First-principles data

- CaMn6Ge6 [Immm]: DFT (r2SCAN) field gradient Vzz (Ca) -0.55 ×10²¹ V/m², field gradient's asymmetry (Ca) 0.10, quadrupole coupling size (Ca) 0.541 MHz, highest NQR line (Ca) 0.116 MHz
- MgPd6Pt [P4/mmm]: DFT (r2SCAN) field gradient Vzz (Mg) -0.28 ×10²¹ V/m², field gradient's asymmetry (Mg) 0.00, quadrupole coupling size (Mg) 1.36 MHz, highest NQR line (Mg) 0.407 MHz
- MgIn(BO3)2 [R-3]: DFT (r2SCAN) field gradient Vzz (O) -4.47 ×10²¹ V/m², field gradient's asymmetry (O) 0.81, quadrupole coupling size (O) 2.77 MHz, highest NQR line (O) 0.756 MHz
- HgFePuO6 [No. 163]: r2SCAN+U field gradient Vzz (Fe) 2.21 ×10²¹ V/m², field gradient's asymmetry (Fe) 0.00, field gradient Vzz (O) -5.75 ×10²¹ V/m², field gradient's asymmetry (O) 0.57, quadrupole coupling size (O) 3.56 MHz, highest NQR line (O) 1.01 MHz
- KAcSiS4 [No. 11]: r2SCAN+rVV10 field gradient Vzz (K) 0.80 ×10²¹ V/m², field gradient's asymmetry (K) 0.80, quadrupole coupling size (K) 1.16 MHz, highest NQR line (K) 0.641 MHz, field gradient Vzz (Ac) -17.5 ×10²¹ V/m², field gradient's asymmetry (Ac) 0.76
- Mg12In3Bi [No. 123]: DFT (r2SCAN) field gradient Vzz (Bi) 5.32 ×10²¹ V/m², field gradient's asymmetry (Bi) 0.00, quadrupole coupling size (Bi) 54.3 MHz, highest NQR line (Bi) 9.05 MHz
- Mg4ZrZn5 [No. 123]: DFT (r2SCAN) field gradient Vzz (Zr) 4.48 ×10²¹ V/m², field gradient's asymmetry (Zr) 0.00, quadrupole coupling size (Zr) 19.0 MHz, highest NQR line (Zr) 5.71 MHz
- NiHfON [No. 11]: DFT (r2SCAN) field gradient Vzz (Ni) -6.12 ×10²¹ V/m², field gradient's asymmetry (Ni) 0.54, quadrupole coupling size (Ni) 24.0 MHz, highest NQR line (Ni) 12.5 MHz, field gradient Vzz (Hf) 8.40 ×10²¹ V/m², field gradient's asymmetry (Hf) 0.43
- Ni7Rh2Cu2 [No. 2]: DFT (r2SCAN) field gradient Vzz (Rh) -0.77 ×10²¹ V/m², field gradient's asymmetry (Rh) 0.55, field gradient Vzz (Cu) -0.50 ×10²¹ V/m², field gradient's asymmetry (Cu) 0.52, quadrupole coupling size (Cu) 2.65 MHz, highest NQR line (Cu) 1.38 MHz
- Hf4IrAg [No. 123]: DFT (r2SCAN) field gradient Vzz (Ag) -6.03 ×10²¹ V/m², field gradient's asymmetry (Ag) 0.00
- C10H12CuN4O4 [P21/c]: r2SCAN+rVV10 field gradient Vzz (Cu) 4.42 ×10²¹ V/m², field gradient's asymmetry (Cu) 0.95, quadrupole coupling size (Cu) 23.5 MHz, highest NQR line (Cu) 13.4 MHz
- Rb4Mg2PbSn [Amm2]: DFT (r2SCAN) field gradient Vzz (Mg) -3.86 ×10²¹ V/m², field gradient's asymmetry (Mg) 0.11, quadrupole coupling size (Mg) 18.6 MHz, highest NQR line (Mg) 5.55 MHz, field gradient Vzz (Pb) 8.73 ×10²¹ V/m², field gradient's asymmetry (Pb) 0.46
- CuIrS2 [C2/m]: DFT (r2SCAN) field gradient Vzz (Cu) 8.36 ×10²¹ V/m², field gradient's asymmetry (Cu) 0.50, quadrupole coupling size (Cu) 44.5 MHz, highest NQR line (Cu) 23.1 MHz
- RaLaAgTe3 [Cmcm]: r2SCAN+rVV10 field gradient Vzz (Ag) -1.89 ×10²¹ V/m², field gradient's asymmetry (Ag) 0.51, field gradient Vzz (Ra) -4.87 ×10²¹ V/m², field gradient's asymmetry (Ra) 0.03, field gradient Vzz (La) 2.20 ×10²¹ V/m², field gradient's asymmetry (La) 0.52
- La2O(CN2)2 [C2/c]: DFT (r2SCAN) field gradient Vzz (O) -0.98 ×10²¹ V/m², field gradient's asymmetry (O) 0.15, quadrupole coupling size (O) 0.609 MHz, highest NQR line (O) 0.182 MHz
- Y2Pd3GaAl4 [No. 115]: DFT (r2SCAN) field gradient Vzz (Y) 4.46 ×10²¹ V/m², field gradient's asymmetry (Y) 0.37, field gradient Vzz (Ga) -4.52 ×10²¹ V/m², field gradient's asymmetry (Ga) 0.00, quadrupole coupling size (Ga) 18.7 MHz, highest NQR line (Ga) 9.34 MHz
- Chevrel-phase SrMo6S8: DFT (r2SCAN) field gradient Vzz (Sr) -7.05 ×10²¹ V/m², field gradient's asymmetry (Sr) 0.00, quadrupole coupling size (Sr) 52.0 MHz, highest NQR line (Sr) 8.67 MHz, field gradient Vzz (Mo) -2.53 ×10²¹ V/m², field gradient's asymmetry (Mo) 0.61
- Zr2N [No. 166]: DFT (r2SCAN) field gradient Vzz (Zr) -0.62 ×10²¹ V/m², field gradient's asymmetry (Zr) 0.00, quadrupole coupling size (Zr) 2.65 MHz, highest NQR line (Zr) 0.794 MHz, field gradient Vzz (N) 0.23 ×10²¹ V/m², field gradient's asymmetry (N) 0.00
- NdZnB5O10 [P21/c]: DFT (r2SCAN) field gradient Vzz (Zn) 5.77 ×10²¹ V/m², field gradient's asymmetry (Zn) 0.30, quadrupole coupling size (Zn) 17.0 MHz, highest NQR line (Zn) 5.02 MHz
- Ag2InGaO4 [No. 164]: DFT (r2SCAN) field gradient Vzz (Ag) -18.6 ×10²¹ V/m², field gradient's asymmetry (Ag) 0.00, field gradient Vzz (In) 2.94 ×10²¹ V/m², field gradient's asymmetry (In) 0.00, quadrupole coupling size (In) 54.8 MHz, highest NQR line (In) 9.13 MHz
- Co2PdSn4 [R-3m]: DFT (r2SCAN) field gradient Vzz (Co) -2.84 ×10²¹ V/m², field gradient's asymmetry (Co) 0.03, quadrupole coupling size (Co) 28.9 MHz, highest NQR line (Co) 6.18 MHz, field gradient Vzz (Pd) -11.1 ×10²¹ V/m², field gradient's asymmetry (Pd) 0.01
- Tl2PbHfSe4 [No. 15]: r2SCAN+rVV10 field gradient Vzz (Tl) 5.70 ×10²¹ V/m², field gradient's asymmetry (Tl) 0.97, field gradient Vzz (Pb) 3.50 ×10²¹ V/m², field gradient's asymmetry (Pb) 0.78, field gradient Vzz (Hf) 1.48 ×10²¹ V/m², field gradient's asymmetry (Hf) 0.97
- NbRhIr4 [No. 65]: DFT (r2SCAN) field gradient Vzz (Nb) 3.90 ×10²¹ V/m², field gradient's asymmetry (Nb) 0.46, quadrupole coupling size (Nb) 30.2 MHz, highest NQR line (Nb) 4.94 MHz, field gradient Vzz (Rh) -1.96 ×10²¹ V/m², field gradient's asymmetry (Rh) 0.62
- KCd4P3 [R-3m]: DFT (r2SCAN) field gradient Vzz (K) -1.06 ×10²¹ V/m², field gradient's asymmetry (K) 0.00, quadrupole coupling size (K) 1.55 MHz, highest NQR line (K) 0.774 MHz
- Y3Co7Cu2 [No. 166]: DFT (r2SCAN) field gradient Vzz (Cu) -6.39 ×10²¹ V/m², field gradient's asymmetry (Cu) 0.00, quadrupole coupling size (Cu) 34.0 MHz, highest NQR line (Cu) 17.0 MHz
- Ca3Fe2Sn7 [No. 65]: DFT (r2SCAN) field gradient Vzz (Fe) 2.53 ×10²¹ V/m², field gradient's asymmetry (Fe) 0.20
- Ba3Sr3AgIn2 [No. 189]: DFT (r2SCAN) field gradient Vzz (Ba) -3.37 ×10²¹ V/m², field gradient's asymmetry (Ba) 0.37, quadrupole coupling size (Ba) 19.2 MHz, highest NQR line (Ba) 9.83 MHz, field gradient Vzz (Sr) 6.64 ×10²¹ V/m², field gradient's asymmetry (Sr) 0.17
- Sr3Ga2P4 [No. 58]: r2SCAN+rVV10 field gradient Vzz (Ga) -2.92 ×10²¹ V/m², field gradient's asymmetry (Ga) 0.62, quadrupole coupling size (Ga) 12.1 MHz, highest NQR line (Ga) 6.42 MHz
- Zr7Co3 [No. 186]: DFT (r2SCAN) field gradient Vzz (Co) 7.97 ×10²¹ V/m², field gradient's asymmetry (Co) 0.40, quadrupole coupling size (Co) 80.9 MHz, highest NQR line (Co) 17.1 MHz
- Ca3Cu2In3 [No. 12]: DFT (r2SCAN) field gradient Vzz (Cu) 6.37 ×10²¹ V/m², field gradient's asymmetry (Cu) 0.56, quadrupole coupling size (Cu) 33.9 MHz, highest NQR line (Cu) 17.8 MHz
- Rb4Ag2SbAs [No. 38]: r2SCAN+rVV10 field gradient Vzz (As) -6.19 ×10²¹ V/m², field gradient's asymmetry (As) 0.93, quadrupole coupling size (As) 46.6 MHz, highest NQR line (As) 26.5 MHz
- Mg13Ga2 [No. 2]: DFT (r2SCAN) field gradient Vzz (Ga) 3.12 ×10²¹ V/m², field gradient's asymmetry (Ga) 0.62, quadrupole coupling size (Ga) 12.9 MHz, highest NQR line (Ga) 6.84 MHz